r²SCAN+rVV10 run on monoclinic C₁₇H₁₈O₄S (P2₁, #4) finished: conduction-band density-of-states effective mass = 11 m₀, conduction band effective density of states N_c at 300 K = 8.9e+20 per cm³, energy of the next conduction band above the lowest one = 0.00 eV, hole effective mass = 16 m₀, m*_DOS,h = 13 m₀, VB effective density of states at 300 K = 1.1e+21 per cm³
DFT (r2SCAN) run on orthorhombic Y₂PdO₄ (Pbca, #61) finished: conduction-band density-of-states effective mass = 5.0 m₀, conduction band effective density of states N_c at 300 K = 2.8e+20 per cm³, energy of the next conduction band above the lowest one = 0.00 eV, hole effective mass = 2.2 m₀, m*_DOS,h = 11 m₀, VB effective density of states at 300 K = 9.6e+20 per cm³
DFT (r2SCAN) run on KScF4 (C2/m) finished: conduction-band density-of-states effective mass = 7.5 m₀, conduction band effective density of states N_c at 300 K = 5.2e+20 per cm³, energy of the next conduction band above the lowest one = 0.25 eV, hole effective mass = 17 m₀, m*_DOS,h = 20 m₀, VB effective density of states at 300 K = 2.2e+21 per cm³
r²SCAN+rVV10 run on monoclinic LiSeH·H₂O (C2/m, #12) finished: conduction-band density-of-states effective mass = 0.41 m₀, conduction band effective density of states N_c at 300 K = 6.7e+18 per cm³, energy of the next conduction band above the lowest one = 0.59 eV, hole effective mass = 1.5 m₀, m*_DOS,h = 2.0 m₀, VB effective density of states at 300 K = 6.8e+19 per cm³